Hg3ZnTe4 (I-42m), Cu on the Hg site (Cu_{Hg}) (site 1 of 2), on 1 of 12 sublattice sites
functional: DFT-HSE06
theoretical widest gap near the Fermi level: 0.516 eV
theoretical gap between filled and empty levels: 0.000 eV